DFT results

At the vdW-DF3-opt2 level, ilmenite-type MgSnO3 [R-3, no. 148] shows a mass density of 5.54 g/cm³ and an energy above the convex hull of competing phases of 3 meV per atom.

At the r2SCAN+rVV10 with independent particles and HSE06's gap, at long wavelengths level, Si3Cl4F6 [P-1, no. 2] shows a long-wavelength birefringence in the independent-particle approximation of 0.118 and a long-wavelength refractive index (IPA) of 1.57.